First-principles data

| compound | space group | system | theory | remark | result |
|---|---|---|---|---|---|
| HfO2 | Pca21 | Zr on Hf's site next to a vacancy of O, charge -1, spin 1/2, on the O site with 4 Hf at a mean 2.18 Å, about C1 symmetry, nucleus: Zr with 6 O at 2.10 to 2.42 Å, part of the defect and with the most spin | DD-PBE0 on HSE06 geometries | the electron may be partly the host's own | site spin magnetisation (Voronoi-cell integration) 0.376 electrons |
| 4H-SiC | P63mc | Ta on Si's site, 4H polytype, charge -1, spin 1, on the quasi-cubic site of Si, about C3v symmetry, nucleus: C with 3 Si at 1.83 to 1.84 Å and 1 Ta at 2.07 Å, 2.07 Å from the atom with the most spin, mean of 3 alike | HSE06 | - | site spin magnetisation (Voronoi-cell integration) 0.063 electrons; s-orbital spin population in the atom's PAW sphere -0.002 electrons; Np↑ − Np↓ in the atom's PAW sphere -0.004 electrons |